Simulation summary

compound; symmetry; case; method; remark; result
hcp Fe; P63/mmc; Ge substituting for Fe, 1 in 36; PBEsol+DMFT; -; "largest paramagnetic-state d-shell local moment at long times 1.729 μ_B; largest instantaneous d-shell magnetic moment 2.396 μ_B"
1T-VS2; -; Cd(V), sublattice concentration 1/9; PBEsol+DMFT; -; "largest paramagnetic-state d-shell local moment at long times 0.539 μ_B; largest instantaneous d-shell magnetic moment 1.864 μ_B"
Nb4NiPdS8; P-1; -; PBEsol+DMFT; -; "largest paramagnetic-state d-shell local moment at long times 0.529 μ_B; largest instantaneous d-shell magnetic moment 1.674 μ_B; m*/m_band 1.550"
Fe14CoGe; Cmmm; neutral Co(Fe) (site 1 of 6), 32-site supercell; PBEsol+DMFT; -; "largest paramagnetic-state d-shell local moment at long times 1.943 μ_B; largest instantaneous d-shell magnetic moment 2.405 μ_B"
TiIrCoSi; F-43m; -; PBEsol+DMFT; not the ground state; "largest paramagnetic-state d-shell local moment at long times 1.342 μ_B; largest instantaneous d-shell magnetic moment 1.685 μ_B"
T′-phase La2CuO4; -; As(O) (6-fold site), sublattice concentration 1/20; PBEsol+DMFT; -; "largest paramagnetic-state d-shell local moment at long times 0.005 μ_B; largest instantaneous d-shell magnetic moment 0.465 μ_B"
Mn2Ge; P63/mmc; -; PBEsol+DMFT; -; "largest paramagnetic-state d-shell local moment at long times 2.653 μ_B; largest instantaneous d-shell magnetic moment 3.030 μ_B"
MnGa2SbO8; Cmmm; neutral V(O) (next to 1 Ga, 1 Mn and 1 Sb), 24-site supercell; PBEsol+DMFT; -; "largest paramagnetic-state d-shell local moment at long times 2.980 μ_B; largest instantaneous d-shell magnetic moment 3.174 μ_B"
VPdS2; P-6m2; (11-20) surface, 4.6 Å thick film; PBEsol+DMFT; -; "largest paramagnetic-state d-shell local moment at long times 0.599 μ_B; largest instantaneous d-shell magnetic moment 1.879 μ_B; m*/m_band 1.399"
AgMnSe2; P-3m1; (11-20) surface, 3.8 Å film; PBEsol+DMFT; -; "largest paramagnetic-state d-shell local moment at long times 3.958 μ_B; largest instantaneous d-shell magnetic moment 4.082 μ_B"
K4RhO5; I4; -; PBEsol+DMFT; -; "largest paramagnetic-state d-shell local moment at long times 1.728 μ_B; largest instantaneous d-shell magnetic moment 2.185 μ_B"
CrIr2Rh; I-4m2; neutral Rh vacancy, 32-atom cell; PBEsol+DMFT; -; "largest paramagnetic-state d-shell local moment at long times 1.583 μ_B; largest instantaneous d-shell magnetic moment 2.569 μ_B"
CoPd3Ni4; I4/mmm; -; PBEsol+DMFT; -; "largest paramagnetic-state d-shell local moment at long times 1.765 μ_B; largest instantaneous d-shell magnetic moment 1.936 μ_B"
spinel CdRh2O4; -; neutral V(Rh), 28-site supercell; PBEsol+DMFT; -; "largest paramagnetic-state d-shell local moment at long times 0.395 μ_B; largest instantaneous d-shell magnetic moment 1.299 μ_B"
KLiMnCl6; P312; neutral O(i), 27-site supercell; PBEsol+DMFT; -; "largest paramagnetic-state d-shell local moment at long times 3.261 μ_B; largest instantaneous d-shell magnetic moment 3.474 μ_B"
Ti3Cu2O; P4132; -; PBEsol+DMFT; -; "largest paramagnetic-state d-shell local moment at long times 0.277 μ_B; largest instantaneous d-shell magnetic moment 1.646 μ_B; m*/m_band 1.324"